Simulation summary

Compound & System & Method & Remark & Infrared intensity (per cell, field normal to the surface) [km/mol] \\
\hline
hydroxylated α-cristobalite SiO2(101) (single silanols, 4.9 OH/nm²) & band of the antisymmetric Si-C stretch of CH3 bonded to Si (mixed with the skeletal bend at Si bonded to two C, Cl and O; rock of CH3 bonded to Si; one mode per cell) at the reacting site after the step O-H* + SiMe3Cl → O-SiMe2Cl* + CH4, 1.6 nm² cell & DFT-PBEsol & not checked against measurements; the product may have lower forms & 1.8 \\
Si(100)-(2×1), with one H on each dimer atom & band of the bend of BH bonded to B and Si (mixed with the torsion of BH2 bonded to B; wag of BH2 bonded to B; the lower in wavenumber of 2 such; one mode per cell) at the reacting site after the step Si-H* + B2H6 → Si-B2H5* + H2, 1.2 nm² cell & rev-vdW-DF2 & not checked against measurements; the product may have lower forms & 0.0 \\
β-Si3N4(0001) with NH2 and NH coverages of 6.0 and 6.0 nm⁻² & band of the scissor of NH2 bonded to Si (the lower in wavenumber of 2 such; one mode per cell) at the reacting site after the step N-H* + N-Hf(NH2)3* → (N)2Hf(NH2)2* + NH3 (earlier: HfCl4 binds at N-H and loses Cl as HCl, then NH3 replaces the grafted group's Cl with NH2, releasing HCl (three times)), 1.5 nm² cell & r2SCAN+rVV10 & not checked against measurements; the product may have lower forms & 19 \\